## Zn₂PBr, Se_P center in a sheet, 25% Se
revPBE+D3(BJ) results
remark: doubtful
calculated largest gap near EF: 0.943 eV

## InScN₂ (No. 123)
PBEsol results
V/N: 12.1 Å³/atom

## ZnCd₂MgTe₂Se₂ (No. 1)
PBEsol results
hole effective mass mh* harmonically averaged over directions: 0.224 mₑ
arithmetic mean of the Voigt and Reuss shear moduli: 16.35 GPa
Hill Young's modulus EH: 43.97 GPa
ω_max(Γ) of the simulation cell: 282.6 cm⁻¹
mixing energy relative to MgCd₂ZnTe₄ and MgCd₂ZnSe₄ in the I4̄ structure: 8.059 meV/atom
νH: 0.344

## CuAuZr₂Hf₂(100) surface (No. 12), 16.9 Å film
PBE results
remark: doubtful: it includes the strain energy of another functional's geometry
surface energy σ: 2.30 J m-2

## Hf3Nb5N8 (Pmm2), neutral N vacancy (site 1 of 4), 32-atom cell
r2SCAN results
density of states N(E) averaged over approximately EF ± 0.4 eV: 0.314 states/eV per atom

## marcasite-type ruthenium diantimonide, neutral Ru_Sb center, under +0.8% of biaxial strain in the (001) plane, 24-atom cell, Ru-rich
PET-OMat-S (machine-learned potential) results
defect formation energy: 2.71 eV

## NbScSi₂ (No. 26), neutral Siᵢ center, 32-atom cell
PBE results
density of states N(E) averaged over approximately EF ± 0.4 eV: 0.385 states/eV per atom

## Sn3GeS4Se4 (P3m1), sheet, 2 layers
HSE06@PBE results
calculated energy band gap: 1.02 eV